DFT results

r²SCAN predicts that CaMg3Nb5 (space group Pmma) has an E_form of 0.02 eV/atom. r²SCAN gives Mo₅Si₂ (space group P1, No. 1) an E_form of -0.30 eV/atom. r²SCAN+U predicts that pyrochlore Gd₂Mn₂O₇ has an E_form of -2.83 eV/atom. HSE gives SmMn2InSi2O10 (space group C2) an E_form of -2.50 eV/atom. r²SCAN gives BaYbInF₇ (space group P2/c, No. 13) an E_form of -3.62 eV/atom. r²SCAN+U+rVV10 gives TiO(SO₃) (space group Pnma, No. 62) an E_form of -2.23 eV/atom. r²SCAN gives Sc₂NbO₅ (space group P1, No. 1) an E_form of -3.40 eV/atom. r²SCAN+rVV10 predicts that NiTiTe₂ (space group P3m1, No. 156) has an E_form of -0.52 eV/atom. r²SCAN+rVV10 gives WAl₂As₄ (space group Pmn2₁, No. 31) an E_form of -0.31 eV/atom. r²SCAN predicts that Rb₂CaSc₂Te₅ (space group R3m, No. 160) has an E_form of -1.51 eV/atom. r²SCAN predicts that HfGa2 (space group I41/amd) has an E_form of -0.50 eV/atom. r²SCAN gives SnGe₂ (space group P4₂/ncm, No. 138) an E_form of 0.12 eV/atom. r²SCAN gives Ag₂InGe (space group Cmcm, No. 63) (nonmagnetic calculation) an E_form of -0.01 eV/atom. r²SCAN gives SrMgFe2 (space group Cmmm) an E_form of 0.10 eV/atom. r²SCAN+rVV10 gives HfSn₂O₆ (space group I4/mmm, No. 139) an E_form of -2.37 eV/atom. r²SCAN+rVV10 gives CoGeMoSe₆ (space group P3m1, No. 156) an E_form of -0.36 eV/atom. r²SCAN predicts that Na₃Os₂Sb₅ (space group P1̄, No. 2) has an E_form of -0.14 eV/atom. r²SCAN predicts that Ca5GeP2 (space group C2) has an E_form of -1.08 eV/atom. r²SCAN gives LiMn₅Te₆ (space group P3̄1m, No. 162) an E_form of -0.61 eV/atom. r²SCAN predicts that Ba₂Ti₂Te₅ (space group Pm, No. 6) has an E_form of -1.34 eV/atom. r²SCAN+rVV10 gives GeSi2Se6 (space group I-42d) an E_form of -0.44 eV/atom. r²SCAN+rVV10 predicts that PdAs₂S₄ (space group C2/c, No. 15) has an E_form of -0.22 eV/atom. r²SCAN predicts that Ca3Zr4As3 (space group P4/nmm) has an E_form of -0.95 eV/atom. r²SCAN+U gives BiVO₃ (space group P2₁/c, No. 14) an E_form of -1.93 eV/atom. r²SCAN predicts that VO₂F (space group C2, No. 5) has an E_form of -2.62 eV/atom. r²SCAN+U+rVV10 predicts that PbMnZrO₅ (space group Pbam, No. 55) has an E_form of -2.39 eV/atom. r²SCAN predicts that Ba3H5 (space group P63/mcm) (no spin) has an E_form of -0.56 eV/atom. r²SCAN+U gives Mn2WO5 (space group C2/m) an E_form of -2.10 eV/atom. r²SCAN gives In2SiO5 (space group Immm) an E_form of -2.02 eV/atom. r²SCAN gives Hf6V2Ge (space group C2/m) an E_form of -0.17 eV/atom. r²SCAN predicts that Ni₂C (space group R3̄m, No. 166) has an E_form of 0.15 eV/atom. r²SCAN predicts that AgCu2AsS4 (space group Pmn21) has an E_form of -0.24 eV/atom.